DFT results

[DFT-LDA] Li2ErIn (Fm-3m): spin polarization near EF = -91.48 %, max. atomic spin moment ms = 2.399 μB
[GGA-PBEsol] Li₂FeO₃ (C2/m, monoclinic), biaxially strained by +2% in the (001) plane (remark: doubtful: the average over energy may be far from the value at the Fermi level itself, and can even change the other way): spin polarization near EF = -99.33 %
[GGA-PBEsol] CeAlSn (I4₁md, tetragonal): spin polarization near EF = 83.57 %, max. atomic spin moment ms = 0.788 μB
[WC] LiCo6Bi4 (P-6m2): spin polarization near EF = -34.83 %, max. atomic spin moment ms = 1.155 μB
[GGA-PBE] ordered Sr₀.₅Ba₀.₅RuO₃ (Fm3̄m, cubic), ε_biax = -4.5% in the (001) plane, all other strains zero: spin polarization near EF = 7.50 %, strain energy per atom = 75.57 meV/atom, mean in-plane stress σ∥ (positive = tensile) = -20.50 GPa
[r²SCAN] W₄VN₅ (I4/m, tetragonal), at 4.5 GPa: spin polarization near EF = 55.03 %
[PW91] SrVO₂Se (P4/mmm, tetragonal), in the unit cell of SrNbO₂Se (remark: doubtful): spin polarization near EF = 98.50 %, max. atomic spin moment ms = 1.061 μB
[GGA-PBE] CrNb₂S₆, free-standing 2D crystal: spin polarization near EF = -24.03 %, max. atomic spin moment ms = 2.566 μB
[GGA-PBE] MnFePd6 (Fm-3m), -1.5% biaxial strain in the (001) plane (remark: doubtful): spin polarization near EF = -25.75 %
[GGA-PBEsol] Fe₂SbCl, free-standing 2D crystal (remark: doubtful): spin polarization near EF = 34.19 %
[r²SCAN+rVV10] Rb2AgTiF6 (Fm-3m): spin polarization near EF = 99.90 %, max. atomic spin moment ms = 0.909 μB
[LAK] La2MoN2O2 (P-6m2) (remark: doubtful): spin polarization near EF = 13.56 %
[GGA-PBE] CoAgCu₆ (P4/mmm, tetragonal), ε_biax = -3% in the (001) plane, all other strains zero: spin polarization near EF = -58.42 %, max. atomic spin moment ms = 1.300 μB, strain energy per atom = 28.65 meV/atom
[AM05] Ba₂CuMoSe₆ (I4/m, tetragonal): spin polarization near EF = 81.36 %, max. atomic spin moment ms = 1.034 μB
[GGA-PBEsol] Ta₂Cr₃NbC₆ (Pmmm, orthorhombic), uniaxially strained by +0.75% along [010]: spin polarization near EF = 39.70 %, max. atomic spin moment ms = 1.921 μB, strain energy per atom = 0.948 meV/atom, uniaxial normal stress (compression negative) = 4.354 GPa
[GGA-PBE] WTi₂CrN₄ (P3̄m1, trigonal) (remark: not the ground state; doubtful): spin polarization near EF = -15.95 %
[vdW-DF-cx] MoCoIr (Imma, orthorhombic) (remark: doubtful: the smearing may have much effect on the result): spin polarization near EF = -25.96 %, max. atomic spin moment ms = 0.727 μB
[GGA-PBEsol] rutile VO2 (P42/mnm), +0.8% biaxial strain in the (001) plane (remark: doubtful): spin polarization near EF = 78.85 %
[GGA-PBE] VNb₂TaO₈ (P2/m, monoclinic), ε_biax = -1.5% in the (100) plane, all other strains zero: spin polarization near EF = 33.92 %
[GGA-PBEsol] ErZn5 (P6/mmm), -1.5% uniaxial strain along [0001]: spin polarization near EF = -88.76 %, max. atomic spin moment ms = 2.418 μB
[GGA-PBE] Ba₂Mn₃As₂O₂ (I4/mmm, tetragonal) (remark: not the ground state): spin polarization near EF = -28.95 %, max. atomic spin moment ms = 3.386 μB
[vdW-DF-cx] Cu₂CrO₄ (C2/c, monoclinic) (remark: doubtful: the cells may be in different spin or electronic states, so their differences needn't come from the stated change): spin polarization near EF = 33.59 %, max. atomic spin moment ms = 1.685 μB
[GGA-PBEsol] LiMg₆MnO₈ (P4/mmm, tetragonal), biaxially strained by -2% in the (100) plane (remark: doubtful: the average over energy may be far from the value at the Fermi level itself, and can even change the other way): spin polarization near EF = 35.90 %
[GGA-PBEsol] ordered Ba₀.₅Ca₀.₅MnBi₂ (P4mm, tetragonal), biaxially strained by +1% in the (100) plane (remark: not the ground state): spin polarization near EF = -17.59 %, max. atomic spin moment ms = 3.667 μB, strain energy per atom = 1.022 meV/atom, mean in-plane stress σ∥ (positive = tensile) = 0.627 GPa
[GGA-PBEsol] La₂RuAlO₆ (Fm3̄m, cubic) (remark: doubtful): spin polarization near EF = -26.16 %, max. atomic spin moment ms = 0.440 μB
[GGA-PBEsol] La₂TiGaO₆ (P4/mmm, tetragonal) (remark: doubtful): spin polarization near EF = 56.39 %
[GGA-PBE] FeBr₂ (iron dibromide) (P4₂/mnm, tetragonal) (remark: not the ground state): spin polarization near EF = -100 %, max. atomic spin moment ms = 3.489 μB [experimental value: FeBr2 (CdI2 type, P-3m1): ordered moment 4.4 μB (for Fe, extrapolated to 0 K)]
[DFT-LDA] MnPd (Pm-3m) (remark: not the ground state; doubtful): spin polarization near EF = -48.17 %
[r²SCAN] rutile-type molybdenum(IV) oxide, in the unit cell of PtO₂: spin polarization near EF = 99.98 %, max. atomic spin moment ms = 1.886 μB
[DFT-LDA] NiIr (Fd3̄m, cubic): spin polarization near EF = -21.59 %, max. atomic spin moment ms = 0.660 μB
[GGA-PBE] Y₂MnTiO₆ (P4/mmm, tetragonal) (remark: doubtful): spin polarization near EF = -36.26 %, max. atomic spin moment ms = 2.771 μB
[GGA-PBE] YFe₃GaBi (P6̄m2, hexagonal), in the unit cell of YRu₃GaBi (remark: doubtful): spin polarization near EF = 3.10 %